Computed values

ScZr₃O₃N₃ (R3̄) / r2SCAN meta-GGA / mean atomic volume: 12.8 A^3/atom
CoMnSe3 (Pmn21) / a learned potential, on a structure that the potential relaxed and DFT didn't / equilibrium volume V_0 from ML force field relaxation only (no DFT relaxation): 18.52 A^3/atom / MLFF formation energy E_form of the MLFF-optimised structure without DFT re-optimisation: -0.580 eV atom⁻¹ / MLP-predicted formation energy with respect to competing phases for a structure relaxed by the MLP only, without DFT: 48 meV atom⁻¹
Mn₂VS₄ (P2/m) / r2SCAN+rVV10 / mean atomic volume: 17.3 A^3/atom
LaMn₂P₄ (I4/mmm) / r2SCAN meta-GGA / formation energy: -0.70 eV atom⁻¹